DFT results

We ran r2SCAN+rVV10 on Ce₄B₄At₅ (C2/m) and found that its ΔE_hull is 0.0 meV/atom and its calculated density is 6.60 g/cc.
When SrAg₂SnSe₂S₂ (C2) is calculated with r2SCAN+rVV10, the first-order pressure coefficient of the electronic gap is -49.5 meV/GPa, the computed change in band gap per unit volumetric strain is 1.97 eV, the computed V(∂Eg^dir/∂V) is 1.67 eV and the incompressibility K is 39.8 GPa.
We ran r2SCAN on YZr₂Al (Cmcm) and found that its mean atomic volume is 24.6 Å^3/atom.
When Ni8RhSe8 (Fm-3m) is calculated with r2SCAN, the modulus of rigidity (G) is 41.1 GPa, the Young's modulus of elasticity is 109 GPa, the Poisson ratio is 0.33, the calculated density is 6.91 g/cc, the incompressibility K is 106 GPa and the universal anisotropy index (5G_V/GR + KV/KR − 6) is 0.02.